[DFT (PBEsol)] Ga2O3 (gallium oxide) [R-3, #148] (remark: without LO-TO splitting): highest Γ-point phonon frequency = 663 cm⁻¹; vs expt.: Ga2O3 (β, C2/m): highest zone-centre phonon = 763 cm⁻¹ (298 K, Ag(10), highest Raman-active mode)
[r2SCAN meta-GGA] Nb5Cr [Cmmm], at 10 GPa (remark: without LO-TO splitting): highest Γ-point phonon frequency = 263 cm⁻¹